Computed values

When Ho2OsB6 (space group Pbam) is calculated with DFT-r2SCAN, the states at the Fermi level per eV per atom of its element (Ho 5d) is 0.15, the states at the Fermi level per eV per atom of its element (Os 5d) is 0.10 and the states at the Fermi level per eV per atom of its element (B 2p) is 0.029. When Sc2Ru5P3 (space group Cmc21) is calculated with DFT-r2SCAN, the states at the Fermi level per eV per atom of its element (Sc 3d) is 0.40, the states at the Fermi level per eV per atom of its element (Ru 4d) is 0.54 and the states at the Fermi level per eV per atom of its element (P 3p) is 0.13. We ran DFT-r2SCAN on FeNi2 (space group I41/amd) and found that its states at the Fermi level per eV per atom of its element (Fe 3d) is 1.20 and its states at the Fermi level per eV per atom of its element (Ni 3d) is 0.67. When Y3Pd4Sn4 (space group Immm) is calculated with DFT-r2SCAN, the states at the Fermi level per eV per atom of its element (Y 4d) is 0.65, the states at the Fermi level per eV per atom of its element (Pd 4d) is 0.24, the states at the Fermi level per eV per atom of its element (Sn 5s) is 0.026 and the states at the Fermi level per eV per atom of its element (Sn 5p) is 0.33. When Ca3EuPt2Si6 (space group P6/mmm) is calculated with DFT-r2SCAN, the states at the Fermi level per eV per atom of its element (Ca 3d) is 0.13, the states at the Fermi level per eV per atom of its element (Eu 5d) is 0.16, the states at the Fermi level per eV per atom of its element (Eu 4f) is 0.72, the states at the Fermi level per eV per atom of its element (Pt 5d) is 0.099 and the states at the Fermi level per eV per atom of its element (Si 3p) is 0.19. We ran DFT-r2SCAN on CaMg2Cu (space group P4/nmm) and found that its states at the Fermi level per eV per atom of its element (Ca 3d) is 0.62 and its states at the Fermi level per eV per atom of its element (Cu 3d) is 0.057. We ran r2SCAN+rVV10 on SrHf4S8 (space group C2/m) and found that its states at the Fermi level per eV per atom of its element (Sr 4d) is 0.13, its states at the Fermi level per eV per atom of its element (Hf 5d) is 0.78 and its states at the Fermi level per eV per atom of its element (S 3p) is 0.093. We ran DFT-r2SCAN on La4CoInTe (space group Cmcm) and found that its states at the Fermi level per eV per atom of its element (La 5d) is 0.74, its states at the Fermi level per eV per atom of its element (La 4f) is 0.10, its states at the Fermi level per eV per atom of its element (Co 3d) is 0.29, its states at the Fermi level per eV per atom of its element (In 5s) is 0.018, its states at the Fermi level per eV per atom of its element (In 5p) is 0.65 and its states at the Fermi level per eV per atom of its element (Te 5s) is 0.006. We ran DFT-r2SCAN on Ca2Pt9Al16 (space group Immm) and found that its states at the Fermi level per eV per atom of its element (Ca 3d) is 0.40, its states at the Fermi level per eV per atom of its element (Pt 5d) is 0.17 and its states at the Fermi level per eV per atom of its element (Al 3p) is 0.28. When USbAs (space group P4/nmm) is calculated with DFT-r2SCAN, the states at the Fermi level per eV per atom of its element (U 6d) is 0.078, the states at the Fermi level per eV per atom of its element (U 5f) is 0.50, the states at the Fermi level per eV per atom of its element (Sb 5s) is 0.032, the states at the Fermi level per eV per atom of its element (Sb 5p) is 0.16, the states at the Fermi level per eV per atom of its element (As 4s) is 0.001 and the states at the Fermi level per eV per atom of its element (As 4p) is 0.066. When ScV5Ru6 (space group Cmmm) is calculated with DFT-r2SCAN, the states at the Fermi level per eV per atom of its element (Sc 3d) is 0.16, the states at the Fermi level per eV per atom of its element (V 3d) is 0.94 and the states at the Fermi level per eV per atom of its element (Ru 4d) is 0.36. We ran DFT-r2SCAN on Sr3Ag2Al4 (space group C2/m) and found that its states at the Fermi level per eV per atom of its element (Sr 4d) is 0.45, its states at the Fermi level per eV per atom of its element (Ag 4d) is 0.076 and its states at the Fermi level per eV per atom of its element (Al 3p) is 0.62.